Calculated properties

DFT-r2SCAN predicts that monoclinic ZrCr2S4 in C2/m, monoclinic (spins alternating (001) planes) has a computed Eg of 0.00 eV.